DFT results

1. clean InP(110), neutral Si atom on In's site, 1.47 nm² cell: r2SCAN+rVV10 average length of the bonds to the host lattice formed by silicon in the topmost atomic plane 2.27 Å, average Si–host bond length for Si in the second atomic layer 2.29 Å, average Si–host bond length for Si in the third atomic layer 2.30 Å, mean Si–host nearest-neighbor distance in the fourth atomic layer 2.30 Å, mean bond length ⟨d(Si–host)⟩ for Si at a site in the 6th atomic layer 2.33 Å